Computed values

Crystal  Space group  System  Method  Formation enthalpy [eV per atom]  experiment
Cl2 Mn5 O12 Te4  P21/c, no. 14  -  r2SCAN+U+rVV10  -1.60  -
Cl7 Mo2 O2 Tl1  Pmmn, no. 59  -  r2SCAN+U+rVV10  -1.26  -
Ba1 P4 Pd2  I4/mmm, no. 139  -  DFT (r2SCAN)  -0.76  -
tetradymite Bi2Te2S  -  -  r2SCAN+rVV10  -0.34  -
As4 Mg2 Si1 Sn1  I-4, no. 82  -  r2SCAN+rVV10  -0.40  -
VxTi1−xO2 (x = 0.1)  Pnma, no. 62  randomly substituted solid solution  r2SCAN+U  -3.16  -
Sr2CaMoO6  P21/c  -  DFT (r2SCAN)  -2.93  -
palmierite-type Ba3Nb2O8  -  -  DFT (r2SCAN)  -3.16  -
CdxZn1−xSe (x = 0.364)  P63mc, no. 186  randomly substituted solid solution  r2SCAN+rVV10  -0.78  -
N7 Zr8  C2/m, no. 12  -  DFT (r2SCAN)  -1.84  -
Ca1 Cu1 Sr1 Zn1  R3m, no. 160  -  r2SCAN+rVV10  -0.13  -
spinel CoCr2O4  Fd-3m  -  r2SCAN+U  -2.13  formation enthalpy -1432.2 kJ/mol (spinel, 298 K)